We ran r²SCAN on Sr6MgAl2 in Immm, orthorhombic (remark: metallic, and in good metals electrons carry most of the heat) and found that its K/G is 1.52, its longitudinal speed of sound is 3.68 km/s, its transverse acoustic velocity is 2.18 km/s, its mean sound velocity vm is 2.41 km/s, its Debye temperature TD is 207 K and its minimum phonon thermal conductivity is 0.37 W/(m·K).

When Y6BiP3S2 in C2/m, monoclinic is calculated with r²SCAN (remark: metallic, and in good metals electrons carry most of the heat), the K/G is 1.50, the longitudinal speed of sound is 5.48 km/s, the transverse acoustic velocity is 3.26 km/s, the mean sound velocity vm is 3.61 km/s, the Debye temperature TD is 373 K and the minimum phonon thermal conductivity is 0.81 W/(m·K).

When Ti2PTe2 in R-3m, rhombohedral is calculated with r2SCAN+rVV10 (remark: metallic, and in good metals electrons carry most of the heat), the K/G is 1.61, the longitudinal speed of sound is 3.80 km/s, the transverse acoustic velocity is 2.22 km/s, the mean sound velocity vm is 2.46 km/s, the Debye temperature TD is 261 K and the minimum phonon thermal conductivity is 0.58 W/(m·K).

When Nd3NS3 in Pnma, orthorhombic is calculated with r²SCAN, the K/G is 1.86, the longitudinal speed of sound is 4.33 km/s, the transverse acoustic velocity is 2.42 km/s, the mean sound velocity vm is 2.70 km/s, the Debye temperature TD is 281 K and the minimum phonon thermal conductivity is 0.63 W/(m·K).

When BaCo2Ga9 in P6/mmm, hexagonal is calculated with r²SCAN (remark: metallic, and in good metals electrons carry most of the heat), the K/G is 1.50, the longitudinal speed of sound is 4.82 km/s, the transverse acoustic velocity is 2.87 km/s, the mean sound velocity vm is 3.17 km/s, the Debye temperature TD is 364 K and the minimum phonon thermal conductivity is 0.87 W/(m·K).

We ran r²SCAN on Y2Pt4GaAl in P-3m1, trigonal (remark: metallic, and in good metals electrons carry most of the heat) and found that its K/G is 2.87, its longitudinal speed of sound is 4.17 km/s, its transverse acoustic velocity is 2.03 km/s, its mean sound velocity vm is 2.29 km/s, its Debye temperature TD is 257 K and its minimum phonon thermal conductivity is 0.65 W/(m·K).

When Ba3TiSn2O9 in P-3m1, trigonal is calculated with r²SCAN, the K/G is 1.56, the longitudinal speed of sound is 6.70 km/s, the transverse acoustic velocity is 3.94 km/s, the mean sound velocity vm is 4.37 km/s, the Debye temperature TD is 544 K and the minimum phonon thermal conductivity is 1.4 W/(m·K).

We ran r²SCAN on Fe3Co4Ga in P4/mmm, tetragonal (remark: metallic, and in good metals electrons carry most of the heat) and found that its K/G is 1.79, its longitudinal speed of sound is 6.47 km/s, its transverse acoustic velocity is 3.66 km/s, its mean sound velocity vm is 4.07 km/s, its Debye temperature TD is 537 K and its minimum phonon thermal conductivity is 1.5 W/(m·K).

We ran r²SCAN on MnNi4Pt4 in I4/mmm (remark: metallic, and in good metals electrons carry most of the heat) and found that its K/G is 2.26, its longitudinal speed of sound is 4.78 km/s, its transverse acoustic velocity is 2.52 km/s, its mean sound velocity vm is 2.82 km/s, its Debye temperature TD is 355 K and its minimum phonon thermal conductivity is 0.98 W/(m·K).

When Sr2Mg5As3N2 in I4/mmm is calculated with r²SCAN (remark: metallic, and in good metals electrons carry most of the heat), the K/G is 1.45, the longitudinal speed of sound is 5.68 km/s, the transverse acoustic velocity is 3.41 km/s, the mean sound velocity vm is 3.77 km/s, the Debye temperature TD is 423 K and the minimum phonon thermal conductivity is 0.99 W/(m·K).

We ran r2SCAN+rVV10 on Tl2ZnGeTe4 in I-42m, tetragonal and found that its K/G is 1.83, its longitudinal speed of sound is 2.63 km/s, its transverse acoustic velocity is 1.48 km/s, its mean sound velocity vm is 1.65 km/s, its Debye temperature TD is 157 K and its minimum phonon thermal conductivity is 0.32 W/(m·K).

When Y3RhGa3Sn2 in P-62m, hexagonal is calculated with r²SCAN (remark: metallic, and in good metals electrons carry most of the heat), the K/G is 1.55, the longitudinal speed of sound is 4.49 km/s, the transverse acoustic velocity is 2.64 km/s, the mean sound velocity vm is 2.93 km/s, the Debye temperature TD is 312 K and the minimum phonon thermal conductivity is 0.70 W/(m·K).